Simulation summary

At the HSE06 level, MgBaI₄ in I4₁/a shows a calculated E_gap of 4.41 eV.
According to r2SCAN, Pd₂SbTe₂ in P6₃/mmc has a theoretical density of 8.36 g/cm³, a signed distance to the hull of all other phases (positive above) of -7 meV atom⁻¹, an atomization energy per atom of 3.44 eV/atom and an electronic density of states at the Fermi level N(E_F) of 0.43 per eV per atom.
At the r2SCAN level, Ir₂BaO₆ in P2₁/m shows an average volume per atom of 14.5 Å³/atom.
According to r2SCAN, Pt3Cd7 in Imm2 has a theoretical density of 10.34 g/cm³, a signed distance to the hull of all other phases (positive above) of 55 meV atom⁻¹, an atomization energy per atom of 2.74 eV/atom and an electronic density of states at the Fermi level N(E_F) of 0.27 per eV per atom.
At the PBEsol level, Bi₂NiYb in P4/nmm shows a formation energy per atom of -0.44 eV/atom.
At the DD-r²SCANH with spin-orbit coupling level, chalcopyrite AlGaAs₂ shows a bandgap difference (lowest direct − fundamental, DD-r2SCANH) of 0.00 eV.
At the r2SCAN level, ScTi2N3 in Immm shows a compression modulus of 266 GPa.
At the r²SCAN+U level, GeV₂O₆ in P4₂/mnm (element: O) shows a surface oxygen vacancy formation energy of 2.28 eV.
According to r²SCAN+rVV10, MgIn30TcSe40S8 in P1 (remark: the magnetic order is undecided) has a largest site-resolved magnetic moment of 1.97 μ_B, a saturation magnetic polarisation J_s of 0.02 T and an energy change from FM to the most stable non-FM ordering of 0.0 meV per magnetic atom.
According to vdW-DF-cx, ReAlSi in P4/nmm has an average volume per atom of 13.6 Å³/atom.
According to r2SCAN, FeTaSi₂ in Pbam has a largest site-resolved magnetic moment of 1.01 μ_B, a saturation magnetic polarisation J_s of 0.00 T, a magnitude of the spin polarization at the Fermi level of 0.00 % and an energy change from FM to the most stable non-FM ordering of -5 meV per magnetic atom.
At the r2SCAN level, Cd₂Rh₅SiB₂ in Pmmm shows a shear modulus μ of 79 GPa and a Young's modulus of 209 GPa.